First-principles data

| Formula | Symmetry | System | Method | Electron work function [eV] |
|---|---|---|---|---|
| α-zirconium monosilicide | - | (001) slab, 7.9 Å thin film | WC | 3.93 |
| NbS4Sc | P2/m, No. 10 | two-dimensional structure, 1 ML | optB88-vdW | 6.19 |